gaseous Ru(PF3)5, 10 Pa in N2 diluent (100 Pa) by unimolecular rate theory on CCSD(T)//PBE0-D3(BJ) (remark: the same calculation in ωB97M-V missed its lab check on main-group rates) => log10 of an upper bound on the total one-step unimolecular decomposition rate in s⁻¹ at 200 °C 0.0
gaseous cyclo[C(CH2CH3)(SiCl3)CHCHCHCH], 10 Pa in N2 diluent (100 Pa) by unimolecular rate theory on ωB97M-V//PBE0-D3(BJ) (remark: this method missed its lab check on main-group rates; faster routes may be missing) => log10 of an upper bound on the total one-step unimolecular decomposition rate in s⁻¹ at 400 °C -2.0